- Sr$_{3}$CdO$_{4}$ (Pm$\bar{3}$m): DFT-PBEsol (remark: doubtful: the cell and its end members may not have kept one structure) formation energy referenced to the Fm$\bar{3}$m phases of CdO and SrO 24.48 meV per atom